According to r²SCAN, Li4Ag2BiSb in P-4m2 has an enthalpy of mixing ΔH_mix from the F-43m end members Li₂AgBi and Li₂AgSb of 1.875 meV atom⁻¹. At the MACE-MPA-0 (machine-learned potential) level, Li₈Ag₄BiSb₃ (lithium silver bismuth antimonide) in P-43m (remark: doubtful: the cell and its end members may not have kept one structure) shows an enthalpy of mixing ΔH_mix from the F-43m end members Li₂AgBi and Li₂AgSb of 3.042 meV atom⁻¹.